DFT results

formula  case  theory  remark  result
AlN (wurtzite), Sc content 33.3% of cation sites  (0001) growth plane, +1% biaxial strain, disorder represented by a single quasi-random Al32Sc16N48 supercell  DFT-r2SCAN  not checked against measurements  static dielectric constant perpendicular to c at fixed strain 9.59; static relative permittivity ε_r along c at constant strain 13.76
H_i in a-In-Ga-Zn-O (In:Ga:Zn = 1:3:6)  -  HISS  a learned potential made the glass; leaves out levels buried in the valence band  site-to-site spread (SD) of the occupied H Kohn-Sham eigenvalue, charge state -1 0.20 eV
oxygen vacancy in TiN(001)/a-Al2O3/TiN(001) stack with 5.2 extra O atoms per nm²  4-fold Al-coordinated site in a-Al2O3, 9.3 Å from the electrode's outermost plane at interface 2, 8.6×10¹³ cm⁻²  DFT-r2SCAN  one site in one model  charge state q(E_F = E_F,electrode) 2 e; electron transfer to the electrode from the defect (QTAIM/Bader), number of electrons 0.70; shortest Al···Al distance across the vacancy site 3.20 Å
cubic gallium monoarsenide  Ti_i diffusion, path: the lowest for long-range travel, charge +2  DFT-r2SCAN  this method missed its lab check  lowest principal value of the elastic dipole difference, saddle point minus orientation-averaged ground state (positive = expansive) 2.9 eV; ΔP_2 (ΔP_1 ≤ ΔP_2 ≤ ΔP_3), principal values of the saddle-point elastic dipole minus the orientation-averaged ground-state dipole, positive = expansive 5.1 eV; largest principal value of the saddle-point elastic dipole tensor relative to the orientationally averaged ground-state dipole tensor (positive for lattice expansion) 6.2 eV
antipolar orthorhombic (Pbca) Hf0.5Zr0.5O2 with Y on 6.25% of the cation sites and compensating vacancies on 1.56% of the O sites  clamped to the polar phase's (001) plane at -1% biaxial strain, in its own lowest orientation, one quasi-random Hf15Zr15Y2O63 cell  HSE06 on r2SCAN+rVV10 geometries  not checked against measurements  E_HOMO − E_HOMO(polar Pca2_1 film), anion-aligned -0.10 eV; conduction band edge relative to that of the polar Pca21 film, with levels aligned at the anions 0.02 eV
gaseous Ru(PhEt)(C4H6)  name: (butadiene)(ethylbenzene)ruthenium  ωB97M-V//ωB97X-D3(BJ)  the ion is at best metastable  carbon 2p content of the orbital containing the added electron in the relaxed negative ion 75 %; ruthenium 4d content of the orbital containing the added electron in the relaxed negative ion 14 %; contribution from outside the free atoms' occupied shells to the extra electron's orbital in the optimised anion 6 %; root-mean-square radius of the excess electron's orbital at the optimized anion geometry 2.3 Å
LiF (100)  reaction Li* + pyridine(g) → Li(py)* (py = pyridine) at a top Li atom (originally bonded to 5 F), in-plane supercell area: 1.18 nm2  ωB97M-V//r2SCAN+rVV10  not checked against measurements  ΔE_uptake of the ligand -0.50 eV
wurtzite zinc monoxide  hydrogen in an interstitial position adjacent to hydrogen in an interstitial position, C3v-symmetric defect, net charge 0  RPBE at r2SCAN's lattice  -  length of the defect's H-H bond 0.746 Å
gaseous MoO2I  -  ωB97M-V//PBE0-D3(BJ)  -  ground-state spin multiplicity (2S+1) 2
methylated amorphous SiO2 (a model of SiOCH), with 2.8 Si-CH3 and 1.4 OH per nm²  reaction benzaldehyde → C7H6O(CH3)* (in which the surface's Si-C bond parts, with what it took from the surface in brackets), 1.45 nm² cell, gas at 10 Pa  transition-state theory on HSE06-D3(BJ)//r2SCAN+rVV10  r2SCAN+rVV10 missed its lab check on sticking probabilities; a lower, reacted state exists; one patch of a glass that a learned potential made; the slab may have a lower form; with estimated vibrations  log10[k(250 °C)/s⁻¹] for the adsorbed precursor state reacting -17.8
gaseous SiF(OH)3⁺  doublet, cation of: fluorotrihydroxysilane  ωB97X-D3(BJ)  -  min ρ_spin(OH ligand, Hirshfeld) 0.00; maximum Hirshfeld spin population on a single hydroxo ligand 0.49
otherwise hydrogen-terminated silicon (001)-(2×1) with one arsenic atom in the nearest equivalent top site not bonded to the reaction site  reaction SiH2Cl2(g) → SiH2Cl* + Cl* (dissociative adsorption) at the two atoms of one dimer (bare Si and bare Si), bare As (no H), cell area 2.36 nm²  RPBE//r2SCAN+rVV10  not checked against measurements  precursor-state adsorption energy before reaction (negative = bound) 0.10 eV; product energy referenced to the separated reactants -1.68 eV
reaction SiFBrI(g) + e⁻ → SiBrI⁺(g) + F(g) + 2e⁻  -  ωB97M-V//ωB97X-D3(BJ)  not checked against measurements  E_th (thermochemical, 0 K) 13.55 eV
interfacial Nb in the Cu(111)/Si3N4(0001) coincidence interface (beta polymorph of Si3N4)  Cu replaced by a solute atom 0.2 Å from the interface, coverage one solute per 0.50 nm², 9 and 1 surface cells matched, relative rotation 0°, Si3N4 strained -0.3% and -0.3%  DFT-r2SCAN  not checked against measurements; an idealized interface, with no sites tried inside the Si3N4  dopant or impurity segregation energy, bulk Cu substitutional site as zero (negative if trapped) -0.60 eV
amorphous ZrO2 film with TiN(001) top and bottom electrodes  Zr atom (bonded to 5 O at 1.98 to 2.29 Å and 1 N at 2.26 Å; 2.3 Å into the amorphous ZrO2 from the electrode's outer plane) in a stack  PBEsol ΔSCF on r2SCAN geometries  atoms' shifts narrowly missed their lab check; one small model of the interface; the stack has a lower, rebuilt form; a final state screened by an electron from the metal, up to 1 eV under the poorly screened one; the oxide's binding energies are probably too high  Zr 3d binding energy relative to gas-phase ZrF4 (solid referenced to the Fermi level, gas to the vacuum level) -9.39 eV
H2O adsorbed on the Co/Si termination of CoSi(100)  -  detailed balance with unit sticking on rev-vdW-DF2  this method missed its lab check on binding energies  log10 k_des(200 °C) in s⁻¹ 9.0; log10 k_des(300 °C) in s⁻¹ 10.1; log10 k_des(400 °C) in s⁻¹ 10.8